Calculated properties

| Formula | Symmetry | System | Functional | E_strained − E_unstrained [meV atom⁻¹] | avg. in-plane stress (+ = tension) [GPa] |
|---|---|---|---|---|---|
| ScTaO4 | Cmmm | -3.6% biaxial strain in the (001) plane, other dimensions held | MACE-MPA-0 (machine-learned potential) | 45.18 | -18.00 |
| B2 In1 P3 | R3, rhombohedral | +2% biaxial strain in the (11-20) plane | DFT-PBE | 6.930 | 3.380 |